1. pristine Al(111), ordered monolayer of the carboxylic acid C11H5F17O2 (R-COOH → RCOO* + ½ H2, R = 1H,1H,2H,2H-perfluorodecyl), packing density 2.42 molecules/nm², 1 per supercell: r²SCAN+rVV10 on rev-vdW-DF2 geometries (remark: this kind of calculation missed its lab check; such changes were mostly too negative; a thicker slab binds a little more weakly) work function change upon coating -0.80 eV
2. beta-gallium oxide, vanadium-on-Ga substitution, lowest formation energy configuration for each q: HSE06 (remark: the supercell may bias an open shell's anisotropy; not checked against measurements) minimum principal component of the elastic dipole tensor, charge state +1, Fermi level at the valence band maximum (positive for expansion) -2.2 eV, P2 (principal elastic dipole components ordered P1 ≤ P2 ≤ P3, positive = expansive), q = +1, EF = E_VBM -0.3 eV, P_max(q = +1, EF = E_VBM), largest eigenvalue of the elastic dipole tensor (positive = expansion) -0.1 eV